Formula	Symmetry	System	Theory	Cell volume per atom [Å³/atom]
KHI2	I4/mcm	+3% biaxial strain in the (001) plane	vdW-DF3-opt1	33